- reaction N2H4* → 2 NH2* on Ir(111) precovered with 1.9 hfac per nm², 1.61 nm² cell, hfac: hexafluoroacetylacetonate: optB88-vdW//rev-vdW-DF2 (remark: the same calculation in rev-vdW-DF2 missed its lab check on clean surfaces' barriers; the layer rearranges into a higher form than its reference, and a lower one may exist; the barrier may be too low, as DFT didn't follow the whole path) reverse E_a relative to isolated adsorbed products 1.13 eV
- HCOOH* → HCOO* + H* on Mo(321) precovered with 1.2 C₆H₆/nm², A = 1.67 nm²: RPBE//rev-vdW-DF2 (remark: the clean surface's cell may differ in width) coverage-induced shift of the transition-state energy from its clean-surface value, both relative to the gas phase -0.16 eV
- otherwise unpassivated AlSb(110) surface, reaction AsH3(g) + Cl* → AsH2* + HCl(g) (exchange with a surface group; the molecule's H atom bonds to the surface group's Cl atom, and the rest of the molecule stays on the surface) at a surface Al atom, H adsorbed on a neighbouring Sb atom, 1.61 nm² slab cell: HSE06-D3(BJ)//r2SCAN+rVV10 (remark: not checked against measurements) binding energy before reaction (negative if bound) -1.18 eV, reaction energy from separated reactants to separated products 1.10 eV
- wurtzite AlN [P63mc], Ru on Al's site, charge -1, spin 1, about C3v symmetry: DD-PBE0 on HSE06 geometries (remark: the ground state is unsure) summed spin population Σρ(Al) 0.15 electrons, summed spin population Σρ(N) 0.39 electrons, summed spin population Σρ(Ru) 1.47 electrons
- alpha-quartz silica [P3₂21], vacancy-S pair (v_Si–S_O), charge -1, spin 1/2, about C1 symmetry, nucleus: O with 2 Si at 1.60 to 1.83 Å, 2.77 Å from the atom with the most spin: r2SCAN on HSE06 geometries (remark: this charge is never the stable one; in a test radical the isotropic part was over 25% off the all-electron value) isotropic ¹⁷O hyperfine constant A_iso -4.74 MHz, ¹⁷O dipolar hyperfine coupling T (A∥ = a_iso + 2T) -2.38 MHz
- amorphous hydrogenated silicon-rich nitride (SiN:H) with 13 atomic percent hydrogen (simulation cell Si₅₂N₅₆H₁₆), one Ar atom, lowest-energy interstitial site of one cell, centre 2.22 Å from the nearest pristine host atom, shortest contact with the host Ar···H 2.39 Å: rev-vdW-DF2 on r2SCAN+rVV10 geometries (remark: not checked against measurements; the glass is a bond-switching model) incorporation energy E_inc (free-gas reference, negative means bound) 0.21 eV
- reaction Al(EtCp)I2* → AlI2* + (EtCp)* on Al-terminated Ni2Al3(10-11): harmonic transition-state theory on r2SCAN+rVV10//rev-vdW-DF2 (remark: the same calculation in rev-vdW-DF2 missed its lab check on barriers) log10 of the backward rate constant in site⁻¹ s⁻¹ at 300 °C and unit coverages 7.8, log10 of the probability of reaction per surface impingement from the gas at 300 °C 0.0
- reaction NiCp(NO)* → Ni(cyclo[CCHCHCHCH])(NO)* + H* on Ni/Si-terminated NiSi(111) precovered with 2.6 N(CH3)2 per nm², A = 1.16 nm²: RPBE//rev-vdW-DF2 (remark: the layer rearranges into a higher form than its reference, and a lower one may exist; an adsorbed state may be short-lived; a lower path may have been missed; the reactant is unbound in this method, so this means little) barrier height from the adsorbed reactant to the transition state 1.72 eV
- clean amorphous Al₂O₃ surface, etch step *Al + *OH + HCl(g) → *Al-Cl + H2O(g) (HCl turning OH into H2O; once the site has reacted with 1 HCl), at a site with one Al that starts bonded to O at 1.78, O at 1.79, O at 1.86, O at 1.89 and O at 1.90 Å, 1.11 nm² cell: r2SCAN+rVV10 (remark: one patch of a glass that a learned potential made) Al-Cl distance at the transition state (a bond that the reaction forms) 2.45 Å, O-H distance at the transition state (a bond that the reaction forms) 1.24 Å, chlorine–hydrogen separation in the transition state for the bond that breaks 1.53 angstrom, O-Al distance at the TS (shorter of the two bonds cleaved) 1.84 angstrom, transition-state O-Al bond length, longer of the two bonds broken 2.26 angstrom, lower limit on the imaginary-mode frequency ν_i at the saddle point 309 cm-1
- amorphous Ga-Zn oxide (Ga:Zn = 2:1), Zn atom (bonded to 4 O; 2.59 Å from the defect) at an O vacancy holding one H (charge +1; as H on metal; the missing O was bonded to 2 Ga and 2 Zn; nearest metals Ga at 1.7 Å, Ga at 2.2 Å, Zn at 2.5 Å, Zn at 2.5 Å and Zn at 2.9 Å): r2SCAN (remark: not checked against measurements; a learned potential made the glass; without the cell's charged background, about 0.2 eV higher per unit of positive charge; with the core hole its sign may differ) Zn 1s BE shift (initial state only) vs. mean Zn BE of the defect-free film 0.13 eV, defect-induced initial-state shift in the Zn 1s binding energy of the same atom 0.17 eV
- H-covered Si(111), reaction GeCl2(g) + H* → GeHCl2* (insertion in a surface bond) at a surface Si atom, 1.15 nm² cell: transition-state theory on rev-vdW-DF2//r2SCAN+rVV10 (remark: not checked against measurements) log10[k(800 °C)/s⁻¹], starting from the adsorbed state 6.7, log10[k(1000 °C)/s⁻¹], starting from the adsorbed state 7.5
- Ga-Zn-O in the amorphous phase (Ga:Zn at. ratio 1:1), Zn atom (bonded to 5 O; to 4 O without the defect; 2.64 Å from the defect) at interstitial H (charge -1; as a hydroxyl; nearest metals Zn at 2.4 Å, Ga at 2.4 Å, Zn at 2.4 Å, Zn at 2.6 Å and Ga at 3.2 Å): HSE06 on r2SCAN geometries (remark: such values missed their lab check; a learned potential made the glass; metals trap two of the electrons; includes a lasting rearrangement of the glass; the sign means little, as η is near 1) nuclear quadrupole coupling constant C_Q of ⁶⁷Zn 15.7 MHz
- amorphous InGaZnO4 (cooled at 3 K/ps), O atom (bonded to 3 In and 1 Ga; 3.30 Å from the defect) at an O vacancy holding one H (charge +1; as H on metal; the missing O was bonded to 1 In, 1 Ga and 1 Zn; nearest metals Zn at 1.8 Å, In at 2.0 Å, Ga at 2.5 Å, Ga at 3.3 Å and In at 3.7 Å): LAK on r2SCAN geometries (remark: such values missed their lab check; a learned potential made the glass) nuclear quadrupole coupling constant C_Q of ¹⁷O 3.24 MHz
- zircon (ZrSiO₄), Au substituting for Zr (Au_Zr): DD-RSH-CAM zero-phonon energy for electron capture at a centre of charge -1 4.90 eV, d_FC (electron capture, initial charge state -1) 1.37 eV, average phonon energy for electron capture in charge state -1 85 meV, Huang–Rhys factor (lower bound) for electron capture in the -1 charge state 16.3, classical barrier for nonradiative electron capture in the -1 charge state 2.26 eV, emission peak energy for radiative electron capture in charge state -1 3.53 eV
- cubic indium phosphide [F4̄3m], cleavage along the (111) plane, cleaved between atomic layers 2.56 Å apart, one surface In-terminated and the other P-terminated: r2SCAN+rVV10 on r2SCAN geometries (remark: not checked against measurements) ideal cleavage strength (rigid separation, estimated at the opening where the r2SCAN stress peaks) 16.3 GPa
- Pca2₁ Hf₀.₅Zr₀.₅O₂, film orientation (011), biaxial strain -1%, one Hf₁₆Zr₁₆O₆₄ SQS, switching path: uniform, polar ↔ spacer layer swap: PBEsol (remark: the same calculation in r2SCAN+rVV10 missed its lab check; real films switch at far lower fields) intrinsic coercive field for forward switching, from the steepest slope of the energy path 13.9 MV/cm, intrinsic coercive field for backward switching, from the steepest slope of the energy path 13.9 MV/cm
- Zn₂SnO₄ (P₄₁₂₂) with Ce at 3.1×10²¹ cm⁻³ on 12.5% of Zn sites, ordered neutral dopants, site CN = 4 (O neighbors), undoped-host lattice (r2SCAN), w/o SOC: TASK on r2SCAN geometries (remark: the same calculation in HSE06 missed its lab check) Fermi level position above the VBM 4.680 eV, absorption-edge blueshift 1.786 eV, electron optical effective mass 0.641 m0, unscreened free-carrier plasma energy 2.58 eV
- peracetic acid oxidation of the Ge–Ge bond of the Ge model cluster Ge(GeH₃)₂(OH)–GeH₃ in water, concerted oxidation with 3 additional explicit waters, etchant concentration 1 mol L⁻¹: ωB97M-V/SMD//B3LYP-D4 (remark: this method missed its lab check; the change with temperature is unreliable; ωB97M-V's barriers for Ge and SiGe are far above those from measured etch rates) log10 of the reaction rate per bond in 1/s from the Eyring equation at 80 °C with 1 M etchant -6.4
- clean Ge(001)-2×1, reaction Si2H6(g) → Si2H5* + H* (dissociative adsorption) at neighbouring atoms of two dimers in one row (bare Ge and bare Ge), 2.56 nm² cell: transition-state theory on rev-vdW-DF2//r2SCAN+rVV10 (remark: r2SCAN+rVV10 missed its lab check on barriers) log10 of the rate in s⁻¹ per unoccupied site for gas-phase reactant at 1 Torr crossing the barrier at 300 °C 0.2, log10 of the rate in s⁻¹ per unoccupied site for gas-phase reactant at 1 Torr crossing the barrier at 400 °C 0.3, log10 of the rate in s⁻¹ per unoccupied site for gas-phase reactant at 1 Torr crossing the barrier at 500 °C 0.4, log10[k(300 °C)/s⁻¹], starting from the adsorbed state 7.2, log10[k(400 °C)/s⁻¹], starting from the adsorbed state 7.8, log10[k(500 °C)/s⁻¹], starting from the adsorbed state 8.3
- clean GaSb(110) surface, reaction InCH3(g) → InCH3* (adsorption of a growth species), surface supercell of 1.58 nm²: r2SCAN+rVV10 (remark: not checked against measurements) E_ads (negative for exothermic adsorption) -1.88 eV
- SiH(OH)-Si + H₂SO₅ reaction (aqueous Si-Si oxidation, Si(100) modeled as an edge of the H-terminated Si10 cage), multi-step oxidation pathway, 3 extra explicit waters, 1 mol L⁻¹ pre-associated etchant: ωB97M-V/SMD//B3LYP-D4 (remark: this method missed its lab check) gas-phase electronic component of the free-energy barrier at 25 °C 16.3 kJ/mol, continuum solvation contribution to ΔG‡ at 25 °C 28.0 kJ/mol, zero-point component ΔE_ZPE of the Gibbs activation energy at 25 °C 0.7 kJ/mol, thermal enthalpy contribution to the Gibbs free energy of activation at 25 °C -1.5 kJ/mol, entropic barrier −TΔS‡ at 25 °C 60.5 kJ/mol
- extra tungsten atom in CH₂-bridged organosilicate glass (SiCOH) with a CH₂ bridge fraction of 0.25, q = +1, average of the lowest-energy sites of the cells: r2SCAN (remark: the glass is a bond-switching model) atoms-in-molecules (AIM) charge on W 1.77 e, net magnetic moment (spin) 1.7 μB
- the reaction AlCl3* → AlCl2* + Cl* on Al/Co-terminated CoAl(110) precovered with 14.3 Al per nm², 0.91 nm² cell: optB88-vdW//rev-vdW-DF2 (remark: the same calculation in rev-vdW-DF2 missed its lab check on clean surfaces' barriers) barrier height from the adsorbed reactant to the transition state 0.15 eV, saddle-point energy with respect to the gaseous reactant -2.22 eV
- atomic N adsorbed on 4H-SiC(000-1), with one H on each top C atom, surface coverage 1.02 /nm²: rev-vdW-DF2//r2SCAN+rVV10 (remark: not checked against measurements; a bond of the surface opens) E_slab+ads − E_slab − E_ads,free -2.37 eV, adsorption energy using one-half the total energy of free N₂ as the zero 2.78 eV